DFT results

low-density a-InGaZnO4 model with ρ = 5.24 g·cm⁻³, O atom (neighbours Ga at 1.83 Å (which has 4 O), Ga at 1.86 Å (5 O), Zn at 1.95 Å (3 O)), defect-free, quenched sample 3, 1 eV broadening, energy scale calibrated to ZnO's measured peak by LAK with a full core hole on r2SCAN geometries (remark: such values missed their lab check; a learned potential made the glass) → O K-edge XANES onset energy at σ = 0.25 Mb 532.35 eV, O K-edge XAS intensity-weighted average energy (IWAE, 528–548 eV) 538.86 eV, energy position E_max of the only O K-edge XAS maximum 536.6 eV